Computed values

formula  system  theory  remark  E_a(from adsorbed state, 250 °C) in the Arrhenius rate law [eV]  log10 of the surface reaction rate constant relative to the adsorbed state, k in s⁻¹, T = 250 °C  common logarithm of the rate coefficient for the reverse process (per second) at 250 °C  log10 of the reaction probability per surface collision at 250 °C
SiOCH, modeled as methylated amorphous SiO2 with 2.8 Si-CH3 and 1.4 OH per nm²  reaction O-H* + Ru(acac)2(CO)2 → O-Ru(acac)(CO)2* + Hacac (Ru(acac)2(CO)2 = bis(acetylacetonato)dicarbonylruthenium) at a full inhibitor layer of (dimethylamino)trimethylsilane (bound by SiMe3(NMe2) + H* → SiC3H9* + C2H7N; 0.7 per nm²), 1.45 nm² supercell, gas pressure 10 Pa  transition-state theory on optB88-vdW//r2SCAN+rVV10  not checked against measurements; from a constrained structure, not a true saddle; one patch of a glass that a learned potential made; the slab may have a lower form; the top may be a constrained point on the way into the layer; with estimated vibrations  2.22  -9.7  3.8  -16.9